DFT results

Compound, Symmetry, Functional, Magnetization M [μB per atom]
Mn-Os compound MnOs, #62, r2SCAN, 0.0
TaTeSe, #156, r2SCAN+D4, 0.0
Zr₂Be₃Si (zirconium beryllium silicide), #191, r2SCAN, 0.0
potassium silicide, #217, r2SCAN, 0.0